DFT results

Formula, Symmetry, Theory, Result
C7H10O5, "P21, no. 4", r2SCAN+rVV10, hole mass (at 12° from [10−1]) 2.4 m_e; hole mass (at 5° from [101]) 6.1 m_e; hole mass (along b) 36 m_e
Cs6Po2Se, "Immm, no. 71", r2SCAN+rVV10, hole mass (along b) 2.8 m_e; hole mass (along a) 4.8 m_e; hole mass (along c) 5.9 m_e